Formula, Case, Functional, Remark, "Orders of magnitude in uptake-rate ratio, TiN(100) over SiO₂, at 150 °C"
clean TiN(100) vs. a-SiO₂ with 4.1 OH/nm², "initial uptake of tricarbonyl(trimethylenemethane)ruthenium after the inhibitor butanethiol (100 Pa; a layer with a one-molecule gap in each cell wherever it stays), P_prec = 10 Pa", transition-state theory on rev-vdW-DF2//r2SCAN+rVV10 (no better than guessing on published processes), "this method missed its lab check on sticking probabilities; first steps on ideal surfaces, not a film's selectivity; one patch of a glass that a learned potential made; the reference surface relaxed to a lower form; the slab has a lower form; this approach missed its lab check on selectivity; uptake on TiN(100) is rough", -27.6